| Formula | Space group | System | Functional | Result |
|---|---|---|---|---|
| Cu2GeSeTe2 | Cm | copper-site lead (Pb(Cu)), substituted fraction x = 1/12 | r²SCAN | lattice constant a 7.115 angstrom; lattice parameter b 12.48 angstrom; length of lattice vector c 6.983 angstrom; ⟨dNN⟩ (dopant site, 4-fold coordination) 3.055 angstrom; relative change in volume per atom 2.950 % |
| MgSc4AgZn2 | R-3m | (11-20) facet, 9.6 Å thin film | HSE | electronic DOS in a window of about ±0.2 eV centered on the Fermi energy 0.732 states/eV per atom |